wurtzite ZnO, Ag–Mg complex (Ag_Zn–Mg_Zn), charge 0, spin 1/2, about C1 symmetry, nucleus: O with 4 Zn at 1.98 to 2.00 Å, 3.05 Å from the atom with the most spin by HSE06 → isotropic ¹⁷O hyperfine coupling a -4.21 MHz, axial ¹⁷O hyperfine coupling b (A∥ = a + 2b) -2.02 MHz, quadrupole coupling eQVzz/h of ¹⁷O 0.60 MHz, field-gradient asymmetry η 0.16, net spin on the atom (in its Voronoi cell) 0.011 electrons, net s spin on the atom (in its PAW sphere) 0.001 electrons
baddeleyite (ZrO2), S substitutional on O, charge +1, spin 1/2, on the O site with 3 Zr at a mean 2.09 Å, about C1 symmetry, nucleus: O with 3 Zr at 2.07 to 2.17 Å, 3.03 Å from the atom with the most spin by r²SCAN on HSE06 geometries (remark: this charge is never the stable one; in a test radical the isotropic part was over 25% off the all-electron value) → isotropic ¹⁷O hyperfine coupling a -7.35 MHz, axial ¹⁷O hyperfine coupling b (A∥ = a + 2b) -4.14 MHz
ferroelectric orthorhombic HfO2, La–vacancy complex (La_Hf–V_O), charge 0, spin 1/2, on the O site with 3 Hf at a mean 2.10 Å, about C1 symmetry, nucleus: O with 4 Hf at 2.12 to 2.24 Å, 2.17 Å from the atom with the most spin by PBEsol on HSE06 geometries (remark: the electron may be partly the host's own) → isotropic ¹⁷O hyperfine coupling a -10.7 MHz, axial ¹⁷O hyperfine coupling b (A∥ = a + 2b) -1.20 MHz, quadrupole coupling eQVzz/h of ¹⁷O -1.43 MHz, net spin on the atom (in its Voronoi cell) 0.010 electrons
MgO [Fm-3m], Sc–H complex (Sc_Mg–H_i), charge +1, spin 1/2, about C3v symmetry, nucleus: O with 1 H at 1.98 Å, 5 Mg at 2.08 to 2.23 Å and 1 Sc at 2.13 Å, 1.98 Å from the atom with the most spin, mean of 3 alike by PBEsol on HSE06 geometries (remark: this charge is never the stable one) → isotropic ¹⁷O hyperfine coupling a -47.6 MHz, axial ¹⁷O hyperfine coupling b (A∥ = a + 2b) -16.4 MHz, quadrupole coupling eQVzz/h of ¹⁷O 0.53 MHz, net spin on the atom (in its Voronoi cell) 0.100 electrons
alpha-Al2O3 [R-3c], C on O's site next to Y on Al's site, charge +1, spin 1/2, about C1 symmetry, nucleus: O with 1 C at 1.54 Å and 3 Al at 1.88 to 2.07 Å, 1.54 Å from the atom with the most spin by HSE06 (remark: a lower, rearranged state exists) → isotropic ¹⁷O hyperfine coupling a -4.08 MHz, axial ¹⁷O hyperfine coupling b (A∥ = a + 2b) -7.42 MHz, quadrupole coupling eQVzz/h of ¹⁷O -8.45 MHz, field-gradient asymmetry η 0.37, net spin on the atom (in its Voronoi cell) 0.035 electrons, net p spin on the atom (in its PAW sphere) 0.019 electrons
A-type La2O3, F–N complex (F_O–N_O), charge -1, spin 1/2, on the O site with 6 La at a mean 2.73 Å and the O site with 4 La at a mean 2.39 Å, about Cs symmetry, nucleus: O with 4 La at 2.32 to 2.46 Å, 2.46 Å from the atom with the most spin, mean of 2 alike by HSE06 (remark: this charge is never the stable one; the defect's images may have set the spin's place) → isotropic ¹⁷O hyperfine coupling a -2.52 MHz, axial ¹⁷O hyperfine coupling b (A∥ = a + 2b) -3.47 MHz, net spin on the atom (in its Voronoi cell) 0.063 electrons, net p spin on the atom (in its PAW sphere) 0.013 electrons
HfSiO4 [I41/amd], F on O's site next to P on Si's site, charge -1, spin 1/2, about C1 symmetry, nucleus: O with 1 P at 1.70 Å and 2 Hf at 2.11 to 2.16 Å, 1.7 Å from the atom with the most spin by PBEsol on HSE06 geometries (remark: this charge is never the stable one) → isotropic ¹⁷O hyperfine coupling a -61.0 MHz, axial ¹⁷O hyperfine coupling b (A∥ = a + 2b) -16.1 MHz, quadrupole coupling eQVzz/h of ¹⁷O -2.85 MHz, net spin on the atom (in its Voronoi cell) 0.112 electrons
HfZrO4 [Pc], Al on Hf's site next to Ta on Hf's site, polar orthorhombic phase, Hf and Zr in alternate (001) planes, charge +1, spin 1/2, about C1 symmetry, nucleus: O with 1 Al at 1.95 Å, 1 Zr at 2.37 Å and 1 Hf at 2.47 Å, with the most spin by HSE06 → isotropic ¹⁷O hyperfine coupling a -48.7 MHz, axial ¹⁷O hyperfine coupling b (A∥ = a + 2b) -120 MHz, quadrupole coupling eQVzz/h of ¹⁷O -12.9 MHz, field-gradient asymmetry η 0.30, net spin on the atom (in its Voronoi cell) 0.794 electrons, net s spin on the atom (in its PAW sphere) 0.012 electrons
monoclinic Ga2O3, Li–Ti complex (Li_Ga–Ti_Ga), charge +1, spin 1, on the Ga site with 4 O at a mean 1.84 Å and the Ga site with 6 O at a mean 2.00 Å, about C1 symmetry, nucleus: O with 3 Ga at 1.85 to 2.01 Å, 3.93 Å from the atom with the most spin by r²SCAN on HSE06 geometries (remark: in a test radical the isotropic part was over 25% off the all-electron value) → isotropic ¹⁷O hyperfine coupling a -24.4 MHz, axial ¹⁷O hyperfine coupling b (A∥ = a + 2b) -16.8 MHz
tetragonal SrTiO3 [I4/mcm], F on O's site next to Mg on Ti's site, charge 0, spin 1/2, on the O site with 4 Sr and 2 Ti at a mean 2.49 Å, about C1 symmetry, nucleus: O with 1 Ti at 1.84 Å, 1 Mg at 2.01 Å and 4 Sr at 2.72 to 2.85 Å, 2.78 Å from the atom with the most spin by HSE06 (remark: this charge is never the stable one; some of the distortion may be the host's own) → isotropic ¹⁷O hyperfine coupling a -9.43 MHz, axial ¹⁷O hyperfine coupling b (A∥ = a + 2b) -8.43 MHz, quadrupole coupling eQVzz/h of ¹⁷O -1.02 MHz, field-gradient asymmetry η 0.26, net spin on the atom (in its Voronoi cell) 0.048 electrons, net s spin on the atom (in its PAW sphere) 0.002 electrons
α-quartz SiO2 [P3221], Al–Na complex (Al_Si–Na_i), charge +1, spin 1/2, about C1 symmetry, nucleus: O with 2 Si at 1.61 to 1.62 Å, 4.97 Å from the atom with the most spin by HSE06 (remark: HSE06, which gave the structure, may spread the hole too far) → isotropic ¹⁷O hyperfine coupling a -3.71 MHz, axial ¹⁷O hyperfine coupling b (A∥ = a + 2b) -1.91 MHz, quadrupole coupling eQVzz/h of ¹⁷O -5.40 MHz, field-gradient asymmetry η 0.22, net spin on the atom (in its Voronoi cell) 0.010 electrons, net s spin on the atom (in its PAW sphere) 0.001 electrons